First-principles data

amorphous TaB2 with one Ta atom replaced by Sb, site average by r2SCAN meta-GGA (remark: not checked against measurements; a learned potential made the glass) -> substitutional formation energy referenced to bulk Sb and bulk Ta 5.49 eV